Calculated properties

YInSnBr6 (space group P312) was studied in hybrid DFT (HSE06), where its theoretical smallest direct gap equals 3.544 eV.
A neutral Ge vacancy (site 1 of 5) in Ge5Si7C4 (space group P1) (32-atom cell, from the pure elements) was studied in DFT-LDA (remark: doubtful: it includes the strain energy of another functional's geometry), where its formation energy equals 0.9 eV.
Within r2SCAN+D3(BJ), a (100)-oriented surface of Sr2TiO3F2 (space group P4/nmm) (7.5 Å thick film) is found to have a surface energy of 0.8 J/m².
Within PET-OMat-S (machine-learned potential), a (11-20)-oriented surface of Hf2GaC (space group P63/mmc) (8.1 Å thick film) is found to have a surface energy of 2.0 J/m².
Within r2SCAN+D3(BJ), a neutral Pd vacancy (next to 11 Pd and 1 Si) in Pd5Si (space group Cmcm) (supercell of 36 atoms) is found to have a density of states within about 0.4 eV of the Fermi level of 0.660 states/eV per atom.
The (100) surface of Mg3Si2 (space group P43212) (7.8 Å film) was studied in DFT-LDA, where its density of states within about 0.2 eV of the Fermi level equals 0.236 states/eV per atom.
Within DD-r2SCANH, a neutral Hg-on-Te antisite defect (next to 3 Cd and 1 Zn) in Cd4HgZnTe6 (space group R3) (supercell of 24 atoms) is found to have a theoretical widest gap near the Fermi level of 0.911 eV and a theoretical gap between filled and empty levels of 0.911 eV.
A neutral Ga vacancy (site 2 of 2) in MgAg5Ga6 (space group C2/m) (pure-element reservoirs, 36-atom supercell) was studied in hybrid DFT (HSE06) (remark: doubtful: it includes the strain energy of another functional's geometry), where its formation energy equals 0.3 eV.